wurtzite GaN, manganese-for-gallium substitution neighboring an oxygen-for-nitrogen substitution (Mn_Ga–O_N), charge +1, spin 2, about Cs symmetry, nucleus: Ga with 4 N at 1.94 to 1.98 Å, 3.13 Å from the atom with the most spin, mean of 2 alike by PBEsol on HSE06 geometries => e²qQ/h for ⁶⁹Ga 10.4 MHz, net spin within the atom's Voronoi cell 0.005 electrons
monoclinic Ga2O3, lithium-for-gallium substitution neighboring a nitrogen-for-oxygen substitution (Li_Ga–N_O), charge 0, spin 1/2, on the O site with 3 Ga at a mean 1.91 Å and the Ga site with 6 O at a mean 2.00 Å, about C1 symmetry, nucleus: Ga with 3 O at 1.80 to 1.85 Å and 1 N at 1.94 Å, 1.94 Å from the atom with the most spin by DD-PBE0 on HSE06 geometries => e²qQ/h for ⁶⁹Ga -23.4 MHz, net spin within the atom's Voronoi cell -0.001 electrons